Si-O bond breaking by HF(aq) in SiO₂ modeled as a SiF₃-OSi(OH)₃ cluster (associative path, 1 extra explicit water, 1 M etchant) was studied in ωB97M-V/SMD//B3LYP-D4 (remark: this method missed its lab check; a structure keeps a stray imaginary mode), where its Gibbs free energy of the second intermediate (adduct) relative to the separated reactants at 25 °C equals 23.5 kJ mol⁻¹.